W_Ge-doped rutile-type GeO2 (P42/mnm) at 2.08% Ge-site occupancy (7.5×10^20 cm^-3), neutral dopants in periodic images, cell of undoped host at r2SCAN, D2h, no SOC by TASK on r2SCAN geometries (remark: not checked against measurements; another form is close in energy, and other methods may prefer it) -> mean energy of the majority-spin W d level in the conduction band (above the valence band edge) 3.92 eV, bottom of the majority-spin W d level in the conduction band (above the valence band edge) 3.92 eV, top of the majority-spin W d level in the conduction band (above the valence band edge) 3.93 eV, filling of the majority-spin W d level in the conduction band 0.0 %, share on W of the majority-spin W d level in the conduction band 77 %